DFT results

MgZr2N3Br [P4/mmm]; PBE; density of states within about 0.2 eV of the Fermi level 0.176 states/eV per atom
Nb2Se3S, 2D form; GFN1-xTB (tight binding); density of states within about 0.2 eV of the Fermi level 1.373 states/eV per atom
TaWMo2 [P2/m], -1% biaxial strain in the (001) plane; RPBE; density of states within about 0.2 eV of the Fermi level 0.423 states/eV per atom; mean Fermi velocity 7.276 10⁵ m/s; energy relative to the unstrained cell 4.180 meV/atom; mean in-plane stress, positive in tension -4.086 GPa
Ti2NbN3 [P-3m1], -1.5% biaxial strain in the (0001) plane, other dimensions held; revTPSS; density of states within about 0.2 eV of the Fermi level 0.435 states/eV per atom
GeSiCSn [P3m1]; LDA; density of states within about 0.2 eV of the Fermi level 0.065 states/eV per atom
hexagonal tungsten carbide, +1.5% biaxial strain in the (0001) plane; PBEsol; density of states within about 0.2 eV of the Fermi level 0.162 states/eV per atom; mean Fermi velocity 5.034 10⁵ m/s; energy relative to the unstrained cell 12.93 meV/atom; mean in-plane stress, positive in tension 12.88 GPa
MnP-type nickel monosilicide, +2% biaxial strain in the (001) plane, other dimensions held; PBE; density of states within about 0.2 eV of the Fermi level 0.267 states/eV per atom; energy relative to the unstrained cell 11.78 meV/atom; mean in-plane stress, positive in tension 7.306 GPa
TaOTe [Cmmm]; r2SCAN; density of states within about 0.2 eV of the Fermi level 0.533 states/eV per atom